With optB88-vdW//rev-vdW-DF2, we obtain for the reaction Ru(dmbd)(CO)2* → Ru(dmbd)(CO)* + CO* on Ru(10-11) (dmbd: 2,3-dimethylbutadiene) (remark: this method puts whole depositions too far uphill) a ΔEr (each adsorbed species calculated separately) of -0.35 eV. Calculations on the reaction [C2H3O2]* + AlMe2(OiPr) → Me* + [C2H3O2]AlMe(OiPr)* (AlMe2(OiPr) = isopropoxodimethylaluminium) at a full inhibitor layer of acetic acid (bound by AcOH → C2H3O2* + ½ H2; 7.4 per nm²), less one molecule per cell, on bare W(110) slab (1.48 nm² cell) with r2SCAN+rVV10 yield a q_Bader of the reacting W atom at the transition state of 0.10 e, a q_Bader of the reacting O atom at the transition state of -1.34 e, a q_Bader of the reacting Al atom at the transition state of 2.52 e and a q_Bader of the reacting C atom at the transition state of -0.57 e. Calculations on an O atom (bonded to 1 Ga and 3 Zn; 3.58 Å from the defect) at an O vacancy (charge 0; the missing O was bonded to 1 Ga and 2 Zn; nearest metals Ga at 1.6 Å, Zn at 1.6 Å, Zn at 1.7 Å, Zn at 3.2 Å and Ga at 3.3 Å) in amorphous Ga-Zn oxide (Ga:Zn = 1:5) with HSE06 on r2SCAN geometries (remark: such values missed their lab check; a learned potential made the glass) yield a NQCC C_Q for ¹⁷O of 4.14 MHz. Calculations on the reaction AlH(CH3)2Cl* + ScCl2* → Al(CH3)2Cl* + ScHCl2* on Al/Sc-terminated Al3Sc(111) with harmonic transition-state theory on RPBE//rev-vdW-DF2 (remark: the barrier may be too low, as DFT didn't follow the whole path; a lower minimum lies just before the saddle) yield a log10 of the site-normalized forward rate constant in s⁻¹ at unit coverages, 200 °C of 12.4, a log10 of the site-normalized forward rate constant in s⁻¹ at unit coverages, 300 °C of 12.3 and a log10 of the site-normalized forward rate constant in s⁻¹ at unit coverages, 400 °C of 12.3.